Relaxed structures from a DFT study of a free-standing (001) film of 7 cation layers cut from polar orthorhombic (Pca21) Hf0.5Zr0.5O2; polar axis c, Hf and Zr in alternate planes, bare, faces named by its polarization as cut

They can include metastable forms, forms that only their symmetry keeps from distorting, and reference structures, such as a clean host or a free molecule. Many lattices were held, and may come from another functional. Learned potentials proposed many of the starting structures, and made any amorphous part.

A film (7 Hf, 28 O and 7 Zr atoms), relaxed in r2SCAN+rVV10:
42
Lattice="5.0381 0 0 -0.0016 5.2489 0 0 0 31.9" pbc="T T F"
O 0.35 2.022 6.987
O 2.9 4.635 7.127
Hf 1.556 0.758 7.901
Zr 4.113 3.32 7.963
O 2.974 1.863 8.744
O 0.537 4.482 8.823
O 0.662 1.625 9.654
O 3.234 4.163 9.91
Hf 4.768 0.072 10.603
Zr 2.105 2.674 10.721
O 3.484 1.39 11.387
O 0.54 3.798 11.732
O 0.884 1.092 12.188
O 2.889 3.539 12.629
Zr 4.457 2.275 13.126
Hf 1.666 4.896 13.489
O 3.252 0.864 13.944
O 0.122 3.806 14.447
O 0.57 1.218 14.788
O 2.459 4.155 15.352
Hf 4.101 0.094 15.751
Zr 1.259 2.714 16.138
O 2.904 1.534 16.523
O 4.751 3.841 17.109
O 0.186 1.117 17.421
O 2.023 3.418 18.024
Zr 3.679 2.246 18.393
Hf 0.833 4.871 18.782
O 2.497 0.78 19.154
O 4.357 3.749 19.738
O 4.82 1.169 20.087
O 1.649 4.151 20.634
Hf 3.271 0.079 21.039
Zr 0.463 2.699 21.404
O 2.104 1.523 21.818
O 4.044 3.885 22.324
O 4.396 1.154 22.845
O 1.366 3.529 23.237
Zr 2.836 2.273 23.786
Hf 0.126 4.837 23.972
O 1.663 0.854 24.574
O 3.965 3.566 24.913

A film (7 Hf, 28 O and 7 Zr atoms), relaxed in r2SCAN+rVV10:
42
Lattice="5.0381 0 0 -0.0016 5.2489 0 0 0 31.9" pbc="T T F"
O 3.743 3.717 7.009
O 0.993 0.998 7.375
Hf 2.545 4.99 7.953
Zr 4.864 2.432 8.149
O 1.316 3.668 8.677
O 3.3 1.311 9.09
O 3.671 4.046 9.591
O 0.538 1.711 10.145
Zr 2.211 2.853 10.519
Hf 4.433 0.23 10.895
O 1.043 4.341 11.261
O 2.876 1.321 11.847
O 3.358 3.891 12.167
O 0.134 0.879 12.822
Hf 1.84 5.023 13.132
Zr 4.023 2.403 13.534
O 0.688 3.504 13.838
O 2.467 1.267 14.512
O 2.972 4.007 14.772
O 4.74 1.775 15.475
Zr 1.421 2.865 15.758
Hf 3.602 0.233 16.162
O 0.281 4.41 16.448
O 2.066 1.358 17.141
O 2.568 3.923 17.399
O 4.359 0.871 18.073
Hf 1.027 5.042 18.372
Zr 3.211 2.403 18.775
O 4.927 3.51 19.07
O 1.675 1.255 19.749
O 2.163 3.993 20.061
O 3.97 1.738 20.667
Zr 0.595 2.878 21.024
Hf 2.801 0.25 21.396
O 4.495 4.388 21.747
O 1.343 1.413 22.324
O 1.752 3.975 22.808
O 3.702 1.053 23.231
Hf 0.188 5.096 23.699
Zr 2.505 2.393 23.992
O 4.108 3.649 24.506
O 1.296 1.081 24.891
